Calculated properties

## a-In-Ga-O (cation ratio In:Ga = 1:5), O atom (bonded to 1 In and 2 Ga; 2.94 Å from the defect) at an O vacancy (charge +2; the missing O was bonded to 3 Ga; nearest metals Ga at 1.6 Å, Ga at 2.4 Å, Ga at 3.1 Å, In at 3.3 Å and Ga at 3.6 Å)
LAK on r2SCAN geometries results
remark: such values missed their lab check; a learned potential made the glass; includes a lasting rearrangement of the glass
quadrupole coupling C_Q of ¹⁷O: 5.85 MHz

## amorphous indium gallium zinc oxide with an atomic ratio of In:Ga:Zn = 1:4:1, O atom (bonded to 1 In, 2 Ga and 1 Zn; 3.55 Å from the defect) at interstitial H (charge -1; as H on metal; nearest metals Zn at 1.7 Å, Zn at 1.7 Å, Ga at 2.6 Å, Ga at 3.1 Å and In at 3.3 Å)
HSE06 on r2SCAN geometries results
remark: such values missed their lab check; a learned potential made the glass; usually not the lowest form at this charge
quadrupole coupling C_Q of ¹⁷O: -3.35 MHz

## amorphous indium gallium zinc oxide with an atomic ratio of In:Ga:Zn = 2:1:3, O atom (bonded to 2 Ga and 1 Zn at 1.84 to 1.97 Å), defect-free, quenched sample 4
HSE06 on r2SCAN geometries results
remark: such values missed their lab check; a learned potential made the glass
quadrupole coupling C_Q of ¹⁷O: 4.93 MHz

## a-In-Zn-O (cation ratio In:Zn = 5:1), O atom (bonded to 3 In and 1 Zn at 2.02 to 2.29 Å), defect-free, quenched sample 4
r2SCAN results
remark: such values missed their lab check; a learned potential made the glass
quadrupole coupling C_Q of ¹⁷O: 0.91 MHz
field-gradient asymmetry η: 0.16

## a-Ga-Zn-O (cation ratio Ga:Zn = 1:1), O atom (bonded to 2 Ga and 1 Zn; 3.46 Å from the defect) at interstitial H (charge +1; as a hydroxyl; nearest metals Zn at 2.2 Å, Zn at 2.5 Å, Ga at 2.7 Å, Zn at 2.7 Å and Ga at 2.8 Å)
HSE06 on r2SCAN geometries results
remark: such values missed their lab check; a learned potential made the glass; includes a lasting rearrangement of the glass
quadrupole coupling C_Q of ¹⁷O: 5.71 MHz

## amorphous Ga2O3, O atom (bonded to 3 Ga; 2.89 Å from the defect) at an O vacancy (charge +2; the missing O was bonded to 3 Ga; nearest metals Ga at 2.1 Å, Ga at 2.1 Å, Ga at 2.2 Å, Ga at 3.1 Å and Ga at 3.1 Å)
HSE06 on r2SCAN geometries results
remark: such values missed their lab check; a learned potential made the glass
quadrupole coupling C_Q of ¹⁷O: 5.93 MHz

## a-In-Ga-O (cation ratio In:Ga = 1:2), O atom (bonded to 1 In and 2 Ga; 2.45 Å from the defect) at interstitial H (charge -1; as H on metal; nearest metals In at 1.8 Å, In at 2.0 Å, Ga at 2.7 Å, Ga at 2.9 Å and Ga at 3.0 Å)
LAK on r2SCAN geometries results
remark: such values missed their lab check; a learned potential made the glass; usually not the lowest form at this charge; the sign means little, as η is near 1
quadrupole coupling C_Q of ¹⁷O: -3.99 MHz

## amorphous Ga-Zn oxide (Ga:Zn = 1:5), O atom (bonded to 4 Zn; 3.00 Å from the defect) at interstitial H (charge -1; as H on metal; nearest metals Zn at 1.7 Å, Zn at 1.8 Å, Zn at 2.8 Å, Zn at 3.3 Å and Zn at 3.4 Å)
r2SCAN results
remark: such values missed their lab check; a learned potential made the glass; usually not the lowest form at this charge
quadrupole coupling C_Q of ¹⁷O: 2.57 MHz
field-gradient asymmetry η: 0.84